With r2SCAN+rVV10, we obtain for SiMe3(OMe) adsorbed on bare cubic TaN(100), distorted (coverage 0.65 per nm², intact) (remark: the thin slab distorts; the surface is metastable, as it has a lower form; at best metastable, as a reacted form is lower in r2SCAN+rVV10) a deformation energy of the surface of 0.13 eV, an adsorbate deformation energy of 0.21 eV, an adsorbate-slab interaction energy, excluding deformation energies of -1.59 eV and a non-local van der Waals contribution to the adsorption energy of -0.60 eV.